HSE06 predicts that the (010) surface of BaGa2O4 (Cmc21) (ending in O over 2 Ga, from the bulk band edges) has an ionization energy of 7.98 eV.

r²SCAN gives the (101) facet of tetragonal Nb2 Pt1 Ru1 Sn2 (I-42d) (outermost layer half a layer of Pt, subsurface NbSn and Pt, from the bulk band edges) an ionization energy of 4.78 eV.

HSE06 predicts that the (101) facet of tetragonal ordered Ge0.25Si0.75 (P-4m2) (outermost layer half a layer of Si, subsurface GeSi, from the bulk band edges) has an ionization energy of 5.43 eV.

r²SCAN+rVV10 predicts that the (512) surface of Ba3SrCa2Te6 (C2/m) (ending in BaCaTe2 (out of Ba3SrCa2Te6) over Ba2Ca2Te4 (out of Ba3SrCa2Te6) and Ba3SrCa2Te6, from the bulk band edges) has an ionization energy of 4.57 eV.

HSE06 predicts that the (102) facet of triclinic Cu2C3N3H5I2 (P-1) (outermost layer H, subsurface CN, from the bulk band edges) has an ionization energy of 5.60 eV.

r²SCAN predicts that the (100) facet of orthorhombic Pt1 S1 Sn1 (Pca2_1) (outermost layer SnS, subsurface Pt, from the bulk band edges) has an ionization energy of 5.29 eV.

r²SCAN+U predicts that the (100) facet of monoclinic B1 Bi1 Co2 O10 P2 (P2_1/m) (outermost layer B (out of BO2), subsurface 2 O, 2 O (out of BO2) and O, from the bulk band edges) has an ionization energy of 6.90 eV.

HSE06 predicts that the (10-10) facet of trigonal Bi1 Ga1 O6 Te1 (P312) (outermost layer Ga, subsurface 2 O, from the bulk band edges) has an ionization energy of 7.17 eV.